First-principles data

Compound & System & Method & Remark & Result \\
\hline
Ru(acac)3* → Ru(acac)2* + acac* on O-precovered Ru(10$\bar{1}$5) (5.9 O/nm²) & 1.69 nm² cell, acac: acetylacetonate & RPBE//rev-vdW-DF2 & the layer rearranges into a higher form than its reference, and a lower one may exist; the search may have missed a lower arrangement of the layer; the clean surface was searched harder than the layer & transition-state destabilisation relative to the clean surface, both energies referenced to the gas (positive = less stable) 2.54 eV \\
hydroxylated hexagonal La$_{2}$O$_{3}$(0001) surface with 10.0 OH/nm² & reaction O-H* + Ta(NMe2)5 → O-Ta(NMe2)4* + HNMe2 (first ligand exchange), A = 1.20 nm² per surface cell & transition-state theory on rev-vdW-DF2//r2SCAN+rVV10 & r2SCAN+rVV10 missed its lab check on barriers & common logarithm of the rate constant in s⁻¹ for the adsorbed reactant to cross the barrier at 100 °C 11.3; common logarithm of the rate constant in s⁻¹ for the adsorbed reactant to cross the barrier at 200 °C 11.6; common logarithm of the rate constant in s⁻¹ for the adsorbed reactant to cross the barrier at 300 °C 11.8; common logarithm of the rate constant in s⁻¹ for the adsorbed reactant to cross the barrier at 400 °C 12.0 \\